DFT results

Calculations on Si incorporated on the B sublattice (Si$_{B}$) (site 1 of 2) in GaB$_2$As$_3$ in P3m1, no. 156 (1 in every 8 substituted) with DFT-LDA yield a calculated highest occupied to lowest unoccupied eigenvalue gap of 0.000 eV.

With DFT (PBEsol), we obtain for a neutral As antisite on the Ru site (As$_{Ru}$) in löllingite-type ruthenium diarsenide (simulation box of 24 atoms) a calculated highest occupied to lowest unoccupied eigenvalue gap of 0.000 eV.